| Crystal | System | Method | Remark | Result |
|---|---|---|---|---|
| (CH₃)₂NNH₂* dissociating to N(CH₃)₂* + NH₂* on Ir(111) carrying 1.9 preadsorbed (EtCp) per square nanometre | 1.61 nm² cell | harmonic transition-state theory on rev-vdW-DF2 | this method missed its lab check on clean surfaces' barriers; may be too fast, as any rise to the separated fragments isn't counted | log10 of the forward rate coefficient in s⁻¹ at 200 °C 10.7; log10 of the forward rate coefficient in s⁻¹ at 300 °C 11.0; log10 of the forward rate coefficient in s⁻¹ at 400 °C 11.2 |
| elementary step Pt(cyclo[CH₂CH₂CHCHCH₂CHCHCH])(CH₃)₂(ads) → Pt(CH₃)₂(ads) + cyclo[CH₂CH₂CHCHCH₂CHCHCH](ads) on the Pt(111) surface | - | harmonic transition-state theory on optB88-vdW//rev-vdW-DF2 | the same calculation in rev-vdW-DF2 missed its lab check on barriers; an adsorbate's ring lies on the surface, and has nearly left its metal | log10 of the forward rate coefficient in s⁻¹ at 200 °C 8.3; log10 of the forward rate coefficient in s⁻¹ at 300 °C 9.3; log10 of the forward rate coefficient in s⁻¹ at 400 °C 10.0 |
| cyclo[C(CHO)CHCHCHCH]* + O* → cyclo[C(CO)CHCHCHCH]* + OH* on Rh(100) | - | harmonic transition-state theory on rev-vdW-DF2 | this method missed its lab check on barriers | log10 of the site-normalized forward rate constant in s⁻¹ at unit coverages, 200 °C 4.1; log10 of the site-normalized forward rate constant in s⁻¹ at unit coverages, 300 °C 5.5; log10 of the site-normalized forward rate constant in s⁻¹ at unit coverages, 400 °C 6.6; base-10 logarithm of the per-site reverse rate constant in s⁻¹ at 300 °C and unit coverages 5.6 |
| Co(CH₂CHCH₂)(CO)₃ + O → Co(CH₂CHCH)(CO)₃ + OH reaction with all species adsorbed on Co(0001) | - | harmonic transition-state theory on optB88-vdW//rev-vdW-DF2 | the same calculation in rev-vdW-DF2 missed its lab check on barriers; a ligand is bound by another atom than usual | log10 of the site-normalized forward rate constant in s⁻¹ at unit coverages, 200 °C 1.1; log10 of the site-normalized forward rate constant in s⁻¹ at unit coverages, 300 °C 3.3; log10 of the site-normalized forward rate constant in s⁻¹ at unit coverages, 400 °C 4.8 |
| surface reaction MoF₆_ads → MoF₅_ads + F_ads on Mo(110) with 14.3 × 10¹⁴ cm⁻² of preadsorbed Al | 1.12 nm² cell | harmonic transition-state theory on optB88-vdW//rev-vdW-DF2 | the same calculation in rev-vdW-DF2 missed its lab check on clean surfaces' barriers; an adsorbed state may be short-lived; the saddle is mainly another motion than the bond's breaking; may be too fast, as any rise to the separated fragments isn't counted | log10 of the forward rate coefficient in s⁻¹ at 200 °C 9.1; log10 of the forward rate coefficient in s⁻¹ at 300 °C 9.5; log10 of the forward rate coefficient in s⁻¹ at 400 °C 9.9 |
| reaction Ni(iPr-dad)* → Ni* + iPr-dad* on Al-terminated NiAl(100) | iPr-dad: 1,4-diisopropyl-1,4-diazabutadiene | harmonic transition-state theory on optB88-vdW//rev-vdW-DF2 | the same calculation in rev-vdW-DF2 missed its lab check on barriers; the saddle has no imaginary mode on a rigid slab; the barrier may be too low, as DFT didn't follow the whole path; an earlier saddle may be higher | log10 of the forward rate coefficient in s⁻¹ at 200 °C 5.7; log10 of the forward rate coefficient in s⁻¹ at 300 °C 6.9; log10 of the forward rate coefficient in s⁻¹ at 400 °C 7.7; base-10 logarithm of the per-site reverse rate constant in s⁻¹ at 300 °C and unit coverages 2.4 |
| the reaction Al(CH3)2Cl* → Al(CH3)Cl* + CH3* on Al/Sc-terminated Al3Sc(111) precovered with 2.5 Me-amd per nm² | 2.03 nm² cell, Me-amd: N,N'-dimethylacetamidinate | harmonic transition-state theory on rev-vdW-DF2 | this method missed its lab check on clean surfaces' barriers; the layer rearranges into a higher form than its reference, and a lower one may exist; may be too fast, as any rise to the separated fragments isn't counted | log10 of the forward rate coefficient in s⁻¹ at 200 °C 4.6; log10 of the forward rate coefficient in s⁻¹ at 300 °C 5.9; log10 of the forward rate coefficient in s⁻¹ at 400 °C 6.9; log10 of the reactive sticking coefficient at 300 °C, neglecting site blocking by the layer -2.1 |
| CH₃CCHCCH* dissociation to CH₃CCHC* + CH* on Ni₂Al₃(101̄1)-Al | - | harmonic transition-state theory on r2SCAN+rVV10//rev-vdW-DF2 | the same calculation in rev-vdW-DF2 missed its lab check on barriers | log10 of the forward rate coefficient in s⁻¹ at 200 °C -1.2; log10 of the forward rate coefficient in s⁻¹ at 300 °C 1.4; log10 of the forward rate coefficient in s⁻¹ at 400 °C 3.2; base-10 logarithm of the per-site reverse rate constant in s⁻¹ at 300 °C and unit coverages -10.0 |
| the reaction Co(iPr-dad)2* → Co(iPr-dad)* + iPr-dad* on Si-terminated CoSi2(111) precovered with 5.4 Cl per nm² | 1.49 nm² cell, iPr-dad: 1,4-diisopropyl-1,4-diazabutadiene | harmonic transition-state theory on optB88-vdW//rev-vdW-DF2 | the same calculation in rev-vdW-DF2 missed its lab check on clean surfaces' barriers; DFT didn't follow the whole path; may be too fast, as any rise to the separated fragments isn't counted | log10 of the forward rate coefficient in s⁻¹ at 200 °C -7.6; log10 of the forward rate coefficient in s⁻¹ at 300 °C -3.8; log10 of the forward rate coefficient in s⁻¹ at 400 °C -1.2; log10 of the reactive sticking coefficient at 300 °C, neglecting site blocking by the layer -3.0 |
| CH₃CH₂OH* + Cl* → CH₃CH₂O* + HCl* on Ru(0001) (5.9 Cl/nm² precoverage) | 1.02 nm² cell | harmonic transition-state theory on RPBE//rev-vdW-DF2 | - | log10 of the site-normalized forward rate constant in s⁻¹ at unit coverages, 200 °C -9.5; log10 of the site-normalized forward rate constant in s⁻¹ at unit coverages, 300 °C -5.7; log10 of the site-normalized forward rate constant in s⁻¹ at unit coverages, 400 °C -3.1; base-10 logarithm of the per-site reverse rate constant in s⁻¹ at 300 °C and unit coverages 4.8 |
| reaction ZrBr4* + Al* → ZrBr3* + AlBr* on Al-terminated D023-ZrAl3(110) | - | harmonic transition-state theory on r2SCAN+rVV10//rev-vdW-DF2 | the same calculation in rev-vdW-DF2 missed its lab check on barriers; the saddle is only one stage's, and another may be higher; the barrier may be too low, as DFT didn't follow the whole path; DFT didn't follow the whole path | log10 of the site-normalized forward rate constant in s⁻¹ at unit coverages, 200 °C 1.9; log10 of the site-normalized forward rate constant in s⁻¹ at unit coverages, 300 °C 3.8; log10 of the site-normalized forward rate constant in s⁻¹ at unit coverages, 400 °C 5.1; base-10 logarithm of the per-site reverse rate constant in s⁻¹ at 300 °C and unit coverages 9.6 |
| breakdown of the acetylacetonate complex Al(CH₃CH(CH₂)CH₃)2(acac) into Al(CH₃CH(CH₂)CH₃)(acac) and CH₃CH(CH₂)CH₃ (all adsorbed) on the aluminum/ruthenium-terminated (110) face of RuAl | acac: acetylacetonate | harmonic transition-state theory on r2SCAN+rVV10//rev-vdW-DF2 | the same calculation in rev-vdW-DF2 missed its lab check on barriers; the slab's lower magnetic state isn't used | log10 of the forward rate coefficient in s⁻¹ at 200 °C 4.6; log10 of the forward rate coefficient in s⁻¹ at 300 °C 6.0; log10 of the forward rate coefficient in s⁻¹ at 400 °C 7.0; base-10 logarithm of the per-site reverse rate constant in s⁻¹ at 300 °C and unit coverages -1.1; log10 γ at 300 °C, γ = reaction probability per gas-surface collision 0.0 |
| surface reaction CH₃CH₂CH₂CH₃* → CH₃CH₂CH₂CH₂* + H* over θ-CuAl₂(101) (Al/Cu termination) | - | harmonic transition-state theory on optB88-vdW//rev-vdW-DF2 | the same calculation in rev-vdW-DF2 missed its lab check on barriers | log10 of the forward rate coefficient in s⁻¹ at 200 °C -4.3; log10 of the forward rate coefficient in s⁻¹ at 300 °C -1.6; log10 of the forward rate coefficient in s⁻¹ at 400 °C 0.4; base-10 logarithm of the per-site reverse rate constant in s⁻¹ at 300 °C and unit coverages 0.3; log10 γ at 300 °C, γ = reaction probability per gas-surface collision -13.4 |
| reaction Ta(NH3)Cp2* → Ta(NH2)Cp2* + H* on N-terminated ε-TaN(10-11) | - | harmonic transition-state theory on r2SCAN+rVV10//rev-vdW-DF2 | the same calculation in rev-vdW-DF2 missed its lab check on barriers | log10 of the forward rate coefficient in s⁻¹ at 200 °C 5.6; log10 of the forward rate coefficient in s⁻¹ at 300 °C 6.8; log10 of the forward rate coefficient in s⁻¹ at 400 °C 7.7; base-10 logarithm of the per-site reverse rate constant in s⁻¹ at 300 °C and unit coverages -3.6 |
| reaction H2* → 2 H* on Al-terminated γ-TiAl(110) precovered with 13.9 N per nm² | 1.37 nm² cell | harmonic transition-state theory on r2SCAN+rVV10//rev-vdW-DF2 | the same calculation in rev-vdW-DF2 missed its lab check on clean surfaces' barriers; the surface itself rearranges; the layer rearranges into a lower form than its reference; an adsorbed state may be short-lived; the layer has a lower arrangement that the search missed; counts from the reactant's rearranged layer; the top may be too high, as its layer is in a higher form than the reactant's; may include a further rebuilding of the surface; a lower path may have been missed; the slab's lower magnetic state isn't used | log10 of the forward rate coefficient in s⁻¹ at 200 °C 6.9; log10 of the forward rate coefficient in s⁻¹ at 300 °C 7.9; log10 of the forward rate coefficient in s⁻¹ at 400 °C 8.5 |
| the reaction Ta(CH3)3Cl2* → Ta(CH3)2Cl2* + CH3* on Si-terminated TaSi2(10-12) precovered with 3.9 N(CH3)2 per nm² | 1.53 nm² cell | harmonic transition-state theory on r2SCAN+rVV10//rev-vdW-DF2 | the same calculation in rev-vdW-DF2 missed its lab check on clean surfaces' barriers; the layer rearranges into a higher form than its reference, and a lower one may exist; getting through the layer probably has a higher barrier; may be too fast, as any rise to the separated fragments isn't counted | log10 of the forward rate coefficient in s⁻¹ at 200 °C -15.5; log10 of the forward rate coefficient in s⁻¹ at 300 °C -11.4; log10 of the forward rate coefficient in s⁻¹ at 400 °C -8.6; log10 of the reactive sticking coefficient at 300 °C, neglecting site blocking by the layer -24.2 |
| SiH₂I₂* → SiHI₂* + H* on I-precovered, Si-terminated tetragonal MoSi₂(112) (5.6 I/nm²) | 1.24 nm² cell | harmonic transition-state theory on RPBE//rev-vdW-DF2 | the surface itself rearranges; the barrier may be far too high, as the path may not begin at the reactant's lowest pose; the layer rearranges into a higher form than its reference, and a lower one may exist; the search may have missed a lower arrangement of the layer; the reactant is unbound in this method, so this means little | log10 of the forward rate coefficient in s⁻¹ at 200 °C -12.9; log10 of the forward rate coefficient in s⁻¹ at 300 °C -8.4; log10 of the forward rate coefficient in s⁻¹ at 400 °C -5.2 |
| the reaction SiI2* → SiI* + I* on Si-terminated NbSi2(10-12) precovered with 15.6 Si per nm² | 1.53 nm² cell | harmonic transition-state theory on r2SCAN+rVV10//rev-vdW-DF2 | the same calculation in rev-vdW-DF2 missed its lab check on clean surfaces' barriers; the surface itself rearranges; the layer rearranges into a lower form than its reference; an adsorbed state may be short-lived; the layer has a lower arrangement that the search missed; the layer is metastable | log10 of the forward rate coefficient in s⁻¹ at 200 °C 11.6; log10 of the forward rate coefficient in s⁻¹ at 300 °C 11.8; log10 of the forward rate coefficient in s⁻¹ at 400 °C 12.0; base-10 logarithm of the per-site reverse rate constant in s⁻¹ at 300 °C and unit coverages 6.6 |
| dissociation of adsorbed CoH(PF₃)₄ into adsorbed CoH(PF₃)₃ and PF₃ on the Co/Si-terminated CoSi(100) surface bearing 2.6 N(CH₃)₂ per nm² | 1.56 nm² cell | harmonic transition-state theory on rev-vdW-DF2 | this method missed its lab check on clean surfaces' barriers; it may split as it lands; only an estimate, as no saddle converged; may be too fast, as any rise to the separated fragments isn't counted | log10 of the forward rate coefficient in s⁻¹ at 200 °C 1.6; log10 of the forward rate coefficient in s⁻¹ at 300 °C 3.3; log10 of the forward rate coefficient in s⁻¹ at 400 °C 4.5 |